Calculations on rhombohedral Ti5CO2N2 [R-3m] with r²SCAN yield a number of 3d electrons per titanium atom in filled states of 2.6, an occupied Ti 3d band centre relative to E_F of -3.72 eV, a number of 2p electrons per carbon atom in filled states of 3.4, an occupied C 2p band centre relative to E_F of -4.19 eV, a number of 2p electrons per oxygen atom in filled states of 5.0 and an occupied O 2p band centre relative to E_F of -7.09 eV.